DFT results

| crystal | symmetry | system | method | result |
|---|---|---|---|---|
| AuPt | P-6m2 | - | DFT-HSE06 | electronic DOS in a window of about ±0.2 eV centered on the Fermi energy 0.631 states/eV per atom; mean Fermi velocity ⟨vF⟩ 5.152 10⁵ m/s |
| ScCo3Al2 | P4/mmm | - | r2SCAN+rVV10 | electronic DOS in a window of about ±0.2 eV centered on the Fermi energy 0.389 states/eV per atom |
| CuSnY₂ | #123 | lattice parameters set to Y₂AgSn values | DFT-PBEsol | electronic DOS in a window of about ±0.2 eV centered on the Fermi energy 0.923 states/eV per atom; mean Fermi velocity ⟨vF⟩ 2.835 10⁵ m/s; direction-averaged Drude plasma frequency 3.442 eV; in-plane Drude plasma frequency 3.574 eV; c-axis unscreened plasma energy 3.160 eV; direction-averaged ρλ 15.53 10⁻¹⁶ Ω m² |
| Cu₂Sn | #225 | - | DFT (LDA) | electronic DOS in a window of about ±0.2 eV centered on the Fermi energy 0.369 states/eV per atom; mean Fermi velocity ⟨vF⟩ 11.37 10⁵ m/s |